[r²SCAN] Sn₃Rh₄MgBa₂ [P4̄m2]: elastic constant (C11) = 126 GPa, elastic constant (C12) = 57.3 GPa, elastic constant (C13) = 72.7 GPa, elastic constant (C33) = 113 GPa, elastic constant (C44) = 33.8 GPa, elastic constant (C66) = 36.7 GPa
[r²SCAN] Rh₃Ca₄C₅ [C2/m]: mean Bader charge (Ca) = 1.46 e, mean Bader charge (Rh) = -0.46 e, mean Bader charge (C) = -0.89 e
[r²SCAN] Zn₅Mo₄ [I4/mmm]: plasma frequency = 3.52 eV, rms Fermi velocity = 5.20 ×10⁵ m/s, resistivity times mean free path = 21.6 ×10⁻¹⁶ Ω m², lowest plasma frequency = 2.90 eV, highest plasma frequency = 4.51 eV, resistivity times mean free path along best axis = 13.6 ×10⁻¹⁶ Ω m²
[r²SCAN] Na2GeS3 [P21/c]: bulk over shear modulus = 1.67, longitudinal sound speed = 3.88 km/s, transverse sound speed = 2.24 km/s, mean sound speed = 2.49 km/s, Debye temperature = 259 K, minimum lattice thermal conductivity = 0.57 W/(m K)
[r²SCAN] Sc3Ni4B4C3 [I4/mmm]: colour CIELAB (L*) = 76, colour CIELAB (a*) = -1, colour CIELAB (b*) = 4, colour CIELAB (C*) = 4
[r²SCAN] In₂Co₂₁B₆ [Fm3̄m]: states at the Fermi level = 0.85 per eV per atom
[r2SCAN+rVV10] CrCl₂F₄ [C2/m]: mean Bader charge (Cr) = 2.18 e, mean Bader charge (Cl) = 0.20 e, mean Bader charge (F) = -0.64 e
[r2SCAN+rVV10] HfTb₂Tl₂Se₆ [C2/m] (remark: 4f levels left out): energy above hull = 23 meV/atom, density = 7.06 g/cm³, formation energy with spin-orbit coupling = -1.541 eV/atom
[r2SCAN+U+rVV10] CsYCoBr6 [C2]: site moments (Co) = 2.68 μB
[r²SCAN] ZnPt₃Pd [P2₁/m]: states at Fermi level with spin-orbit coupling = 1.01 per eV per atom
[r²SCAN] Pd5ZnSb [P4/mmm]: permittivity at 633 nm (ε1) = -8.1, permittivity at 633 nm (ε2) = 26
[r²SCAN] HfTiSi2O8 [I-4m2]: quadrupole coupling size (Ti) = 18.5 MHz, highest NQR line (Ti) = 3.97 MHz
[r²SCAN] Fe6CoPt [R-3m]: absorption of a small sphere in water (400 to 700 nm) = 16 μm²/μm³, absorption of a small sphere in water (700 to 1350 nm) = 4.7 μm²/μm³
[r²SCAN] CdSr₆Li₂ [Fmmm]: resistivity times mean free path along worst axis = 44.9 ×10⁻¹⁶ Ω m²
[r²SCAN] In₂PdSr₃ [Pnma]: nearest neighbours (Pd–In) = 2.78 Å, nearest neighbours (Sr–Pd) = 3.21 Å, nearest neighbours (Sr–In) = 3.37 Å
[r2SCAN+U shifted to the HSE06 gap] V₂O₆As [P2₁2₁2₁]: refractive index at long wavelengths = 2.18, electronic permittivity = 4.76, refractive index at 589 nm = 2.34, birefringence at long wavelengths = 0.196, birefringence at 589 nm = 0.285, onset of direct absorption at 1 per μm = 2.46 eV